DFT results

formula & case & theory & remark & result \\
\hline
O(2×2)/Ru(0001) surface with hcp-site O at 1/4 ML coverage & C atom (in C10H9Ru; bonded to H, 2 C and Ru; one of 8 alike) of the adsorbed product of the step RuCp2 → C10H9Ru* + H* (RuCp2 dissociates at a C-H bond of a ring), areal coverage of 0.99 per square nanometer & r2SCAN ΔSCF on r2SCAN+rVV10 geometries & not checked against measurements; the product may have lower forms & initial-state part of the C 1s shift (relative to C bonded to H, 2 C and Ru in gaseous RuCp2, after adding the adsorbate-free surface's work function) 1.44 eV \\
bare Mo(110) & tetrakis(dimethylamido)titanium adsorbed, 1.12 nm² cell, gas at 10 Pa & transition-state theory on rev-vdW-DF2//r2SCAN+rVV10 & this method missed its lab check on desorption & log10 θeq of the intact molecule at 250 °C, neglecting reactions 0.0 \\